| compound | space group | system | method | mean electron effective mass [electron masses] |
|---|---|---|---|---|
| C4H12Si | Pnma | at 2 GPa | r2SCAN+D4 | 0.57 |